α-cristobalite SiO2(101) with 4.9 single silanols per nm², C atom (in C7H10HfN; bonded to H, 2 C and Hf; one of 5 alike) of the adsorbed product of the step O-Hf(C5H5)(NMe2)2* → O-Hf(C5H5)(NMeCH2)* + HNMe2 (earlier: HfCp(NMe2)3 binds at O-H and loses NMe2 as HNMe2), coverage 0.61 per nm² | r2SCAN+rVV10 (remark: the product may have lower forms) | bond length C-H: 1.08 Å | shortest bond length C-C: 1.41 Å | longest bond length C-C: 1.42 Å | bond length C-Hf: 2.51 Å | height above the adsorbate-free surface's top heavy atom: 3.3 Å
beta-silicon nitride, titanium–vacancy defect pair (Ti_Si–Vac_N), S = 1/2 center of charge -2 and roughly Cs symmetry, on the N site coordinated by 3 Si at 1.74 Å on average | DD-PBE0 on HSE06 geometries | net spin on all the N atoms: 0.08 electrons | net spin on all the Si atoms: 0.09 electrons | net spin on all the Ti atoms: 0.83 electrons
amorphous HfO2 with 6.7 OH per 100 Å² of surface, reaction [C2H3O2]* + Hf(NEtMe)4 → NEtMe* + [C2H3O2]Hf(NEtMe)3* (Hf(NEtMe)4 = tetrakis(ethylmethylamido)hafnium) at a full inhibitor layer of acetic acid (bound by AcOH + OH* → C2H3O2* + H2O; 6.7 per nm²), less one molecule per cell,, slab cell with a surface area of 1.19 nm² | ωB97M-V//r2SCAN+rVV10 (remark: not checked against measurements; an unconfirmed saddle; crowded by its periodic images; one patch of a glass that a learned potential made) | activation barrier (from the adsorbed state): 1.83 eV
gaseous BMe3(NMe3), name: trimethyl(trimethylamine)boron | B2GP-PLYP-D3(BJ)//ωB97X-D3(BJ) (remark: not checked against measurements) | vertical ionization energy: 9.34 eV | adiabatic ionization energy: 8.06 eV
amorphous Al2O3 with 7.2 OH per 100 Å² of surface, reaction O-H* + HfCl4 → O-HfCl3* + HCl, 1.11 nm² surface unit cell, gas-phase pressure of 10 Pa | transition-state theory on r2SCAN+rVV10 (remark: this method missed its lab check on sticking probabilities; one patch of a glass that a learned potential made; other bonds change too; the saddle may be that of another motion; the slab has a lower form) | log10 of the reverse rate constant in s⁻¹ (250 °C): 12.5 | log10 of the reaction probability per collision (250 °C): 0.0
CO adsorbed on Si(111), with one H on each top Si atom, coverage 0.87 per nm², intact | r2SCAN+rVV10 | shortest nonbonded distance from adsorbate C to surface H: 2.95 Å | largest change in C-O bond length on adsorption: 0.000 Å
amorphous InGaZnO4 of low density (5.24 g/cm³), O atom (neighbours Zn at 1.90 Å (which has 3 O), Zn at 1.90 Å (3 O), Zn at 1.95 Å (4 O); 2.81 Å from the defect) at an O vacancy holding one H (charge +1; as H on metal; the missing O was bonded to 1 In and 2 Zn; nearest metals In at 1.9 Å, Zn at 2.2 Å, Zn at 2.3 Å, Zn at 3.3 Å and In at 4.1 Å) | DFT (r2SCAN) (remark: not checked against measurements; a learned potential made the glass; includes a lasting rearrangement of the glass; without the cell's charged background, about 0.2 eV higher per unit of positive charge; with the core hole its sign may differ) | initial-state O 1s binding-energy shift (relative to its element's mean in the defect-free film): -0.25 eV | initial-state O 1s binding-energy shift (relative to the same atom without the defect): 0.42 eV
single Mo adatom on Co(0001) with In in a quarter of its top layer | transition-state theory on RPBE (remark: not checked against measurements; the adatom is metastable, as it's lower once it enters or rearranges the surface; the added element's arrangement is assumed; the prefactor is assumed, and may be tenfold off) | rate per path of exchange with a surface atom (25 °C): 9.6e-09 s⁻¹ | rate per path of exchange with a surface atom (100 °C): 0.00012 s⁻¹ | rate per path of exchange with a surface atom (250 °C): 5.5 s⁻¹ | rate per path of exchange with a surface atom (400 °C): 2100 s⁻¹
Ca_ad on Ca-terminated CaSi(010) (CrB type), lowest-energy termination, no surface reconstruction | DFT (r2SCAN) (remark: not checked against measurements; uses lower magnetic states in which it wasn't relaxed) | Vineyard attempt frequency (across [001]): 3.5 THz | magnitude of the saddle's imaginary frequency (across [001]): 1.2 THz
HCl adsorbed on Si-terminated MnP-type RhSi(011) (axes b < a < c) | r2SCAN+rVV10//rev-vdW-DF2 (remark: the same calculation in rev-vdW-DF2 missed its lab check on binding energies) | harmonic free energy of adsorption at 10 Pa (200 °C): 0.59 eV | harmonic free energy of adsorption at 10 Pa (300 °C): 0.78 eV | harmonic free energy of adsorption at 10 Pa (400 °C): 0.98 eV
tungsten (110) surface with adsorbed SiH3, lateral cell area: 1.14 nm² | rev-vdW-DF2 (remark: at best metastable in rev-vdW-DF2) | work function (5.3 per nm²): 4.46 eV | mean Bader charge per adsorbate (5.3 per nm²): -0.44 e | work function (6.1 per nm²): 4.36 eV | mean Bader charge per adsorbate (6.1 per nm²): -0.39 e | work function (7.0 per nm²): 3.73 eV | mean Bader charge per adsorbate (7.0 per nm²): -0.40 e
gas-phase dissociative electron attachment e⁻ + SiMe(NH2) → Si(NH2) + CH3⁻ | PBE0-D3(BJ)//ωB97X-D3(BJ) (remark: not checked against measurements) | thermochemical threshold energy at 0 K: 3.09 eV
Ru(0001) (clean surface), reaction Ru(EtCp)2 → C14H17Ru* + H* (by C-H scission; Ru(EtCp)2 = bis(ethylcyclopentadienyl)ruthenium) at a full inhibitor layer of pyridine (bound by pyridine → pyridine*; 2.5 per nm²), less one molecule per cell,, slab cell with a surface area of 1.57 nm² | r2SCAN+rVV10 (remark: not checked against measurements) | transition-state energy (relative to the separated reactants): 0.10 eV | activation barrier (from the adsorbed state): 1.37 eV | shift of the transition-state energy by the inhibitor (inhibited less uninhibited surface, each at its best site): 2.39 eV | reaction energy (from the separated reactants to the adsorbed products): -0.34 eV
hexagonal gallium nitride, lithium–hydrogen defect pair (Li_Ga–H_i), total magnetic moment 2 μB for q = +1 and 1 μB for q = 0 | DD-r2SCAN | mass-weighted displacement ΔQ between the charge states (+1/0): 1.95 amu^½ Å | largest displacement of an atom between the charge states (+1/0): 0.15 Å
a-In-Zn-O (cation ratio In:Zn = 1:1), O atom (bonded to 1 In and 2 Zn; 1.58 Å from the defect) at interstitial H (charge -1; as a hydroxyl; nearest metals Zn at 2.4 Å, Zn at 2.4 Å, Zn at 2.5 Å, In at 2.7 Å and In at 3.0 Å) | HSE06 on r2SCAN geometries (remark: such values missed their lab check; a learned potential made the glass; it may ionize in a larger cell; metals trap two of the electrons, and in HSE06 such forms are almost never as stable as charge +1) | quadrupole coupling C_Q of ¹⁷O: 3.98 MHz
Cu(100) surface carrying 3.9 adsorbed iodine atoms per nm², with no termination before adsorption, A = 1.01 nm² per surface cell | r2SCAN+rVV10 (remark: this method missed its lab check on level shifts) | work function: 4.47 eV | change in work function from the unmodified surface: -0.13 eV
solid Zr(C5H4Me)2Cl2, molecular crystal, space group Pnma, 4 formula units per primitive cell, hypothetical packing copied from the Hf analogue | PBE0-D4//rev-vdW-DF2 (remark: the same calculation in rev-vdW-DF2 missed its lab check on differences between like compounds; melting and decomposition are ignored; this method overstates metal-organics' vapor pressures, on average over tenfold) | log10 of the vapor pressure in Pa (25 °C): -1.3 | log10 of the vapor pressure in Pa (100 °C): 2.3 | log10 of the vapor pressure in Pa (150 °C): 3.9 | log10 of the vapor pressure in Pa (200 °C): 5.2 | sublimation temperature at a vapor pressure of 1 Torr: 369 K
interstitial H near the strained-Si0.75Ge0.25/Si(001) interface (pseudomorphic), 1.3 Å into the Si0.75Ge0.25 from interface 1, 2 Si neighbours at charge +1, 1 Si at charge -1 | DFT (r2SCAN) (remark: one site in one model; its depth differs with its charge; the same calculation in HSE06 missed its lab check) | effective correlation energy U (charge 0): -0.17 eV
Cl-for-O substitution in amorphous Ga-Zn oxide with 1 Ga to every 1 Zn, at an O position whose bonds measured 1.83 and 1.84 Å to Ga and 1.98 Å to Zn before the defect was introduced | HISS (remark: a learned potential made the glass; not checked against measurements; one site in one model) | reaction energy of filling the O vacancy (negative if favourable) (from ½Cl2, charge 0 when empty and +1 when filled, Fermi level at the conduction band minimum): -1.05 eV | reaction energy of filling the O vacancy (negative if favourable) (from ½Cl2, charge +2 when empty and +1 when filled, Fermi level at the conduction band minimum): -3.82 eV
the gas-phase dissociative ionization e⁻ + Ag(MeCp) → Ag + MeCp⁺ + 2 e⁻ | PBE0-D3(BJ)//ωB97X-D3(BJ) (remark: not checked against measurements; a ground state's spin is unsure) | thermochemical threshold energy at 0 K: 9.24 eV
aluminum (Al) (space group Fm-3m, #225), pure shear stress on the (111) plane in the [1-10] direction | DFT (r2SCAN) | shear modulus (at small strain): 41 GPa
Ta2Se (space group P4/nmm), r2SCAN structure | hybrid DFT (HSE06) (remark: without dispersion, so weakly bound layers or chains may lie too far apart) | ballistic conductance per area (across the (001) plane): 0.207 ×10¹⁵ S/m² | ballistic conductance per area (across the (100) plane): 0.399 ×10¹⁵ S/m² | ballistic conductance per area (across the (110) plane): 0.363 ×10¹⁵ S/m² | ballistic conductance per area (across the (101) plane): 0.387 ×10¹⁵ S/m² | ballistic conductance per area (across the (111) plane): 0.361 ×10¹⁵ S/m²
In2O3 in the amorphous state, In atom (bonded to 6 O; 3.86 Å from the defect) at interstitial H (charge -1; as a hydroxyl; nearest metals In at 2.6 Å, In at 2.7 Å, In at 2.8 Å, In at 2.9 Å and In at 2.9 Å) | LAK on r2SCAN geometries (remark: such values missed their lab check, which had only other elements; a learned potential made the glass; it may ionize in a larger cell; metals trap two of the electrons, and in HSE06 such forms are almost never as stable as charge +1; includes a lasting rearrangement of the glass) | quadrupole coupling C_Q of ¹¹⁵In: 124 MHz
amorphous In-Ga-Zn oxide (In:Ga:Zn = 3:1:2), O atom (bonded to 2 In and 2 Zn; 3.44 Å from the defect) at interstitial H (charge -1; as H on metal; nearest metals In at 1.8 Å, Ga at 2.2 Å, Zn at 2.3 Å, In at 3.1 Å and In at 3.3 Å) | DFT (r2SCAN) (remark: such values missed their lab check; a learned potential made the glass; usually not the lowest form at this charge; the sign means little, as η is near 1) | quadrupole coupling C_Q of ¹⁷O: -2.42 MHz | field-gradient asymmetry η: 0.92
the gas-phase dissociative electron attachment e⁻ + AcOnBu → CH3CH2CH2CHOC(O)CH3 + H⁻, parent molecule: butyl acetate | B2GP-PLYP-D3(BJ)//ωB97X-D3(BJ) (remark: not checked against measurements) | thermochemical threshold energy at 0 K: 3.55 eV
aqueous [Fe(H2P2O7)(H2O)4]⁺, octahedral, sextet, ligand bound by 2 phosphoryl O, protonated at phosphoryl O ×2; ligand, in any protonation state: pyrophosphate | ωB97M-V/SMD//B3LYP-D4 with no outer waters | intrinsic atomic orbital charge on Fe: 1.96 e | intrinsic atomic orbital charge on the H2P2O7 ligand: -1.41 e | mean intrinsic atomic orbital charge per water ligand: 0.11 e | intrinsic atomic orbital charge on the most positive H: 0.452 e | spin population on Fe: 4.37
GeRhSc (space group P-62m, #189), r²SCAN geometry | PBEsol + Boltzmann transport with a constant mean free path (remark: the same calculation in r2SCAN missed its lab check; the mean Hall coefficient's sign depends on the scattering that is assumed; so anisotropic that a polycrystal's value can lie far from the mean) | apparent carrier density from the size of the mean Hall coefficient at 295 K: 0.560 ×10²² cm⁻³ | Hall mobility at 295 K per nm of mean free path: 6.67 cm²/(V s)
an isolated pair of neutral H and Bi atoms, lowest electronic state found, spin-unrestricted | scalar-relativistic r2SCAN | expectation value of S² (0.7 Å apart): 2.01 | expectation value of S² (0.8 Å apart): 2.01 | expectation value of S² (0.9 Å apart): 2.01 | expectation value of S² (1 Å apart): 2.01 | expectation value of S² (1.1 Å apart): 2.01 | expectation value of S² (1.2 Å apart): 2.01
non-polar Pbcn phase of Hf0.5Zr0.5O2 with 12.5% of the cations replaced by Ga and 12.5% by Nb, no applied stress, one SQS realization with cell contents Hf12Zr12Ga4Nb4O64 | HSE06 on r2SCAN+rVV10 geometries (remark: not checked against measurements) | highest filled level relative to the polar Pca21 phase's (aligned at the anions): -0.25 eV | lowest empty level relative to the polar Pca21 phase's (aligned at the anions): 0.03 eV
freestanding Hf0.5Zr0.5O2 membrane with (011) faces and 8 cation layers, derived from the monoclinic P21/c polymorph, Hf and Zr planes interleaved one by one, +3% applied biaxial strain, both faces bare | one-shot HSE06 on r2SCAN+rVV10 orbitals and geometries (remark: this method missed its lab check; the k-mesh can miss a band edge) | ionisation energy (from the bulk band edge, face with the higher vacuum level): 6.98 eV | ionisation energy (from the bulk band edge, face with the lower vacuum level): 6.90 eV
interstitial O in amorphous In-Ga-Zn oxide (In:Ga:Zn = 2:1:2), at a site where it rests at charge 0 as a peroxide ion, with O bonded to Zn at 2.10 Å, In at 2.20 Å, In at 2.21 Å, and O bonded to In at 2.28 Å, In at 2.41 Å, In at 2.51 Å, Fermi level at the conduction band minimum, against ½O2 | DD-PBE0 (remark: a learned potential made the glass; not checked against measurements, and a related check on crystals missed; one site in one model) | formation energy (charge 0): 0.95 eV | formation energy (charge -2): -1.55 eV
the transition state of the gas-phase reaction SiCl3(CH2CH2CH3) + SiH3NHSiH3 → SiCl2(N(SiH3)2)(CH2CH2CH3) + HCl, singlet path; second reactant: a molecular model of an imide bridge; surface modeled: silicon nitride | ωB97X-D3(BJ) | magnitude of the imaginary frequency: 134 cm-1 | total Hirshfeld charge on the first reactant's atoms: -0.24 e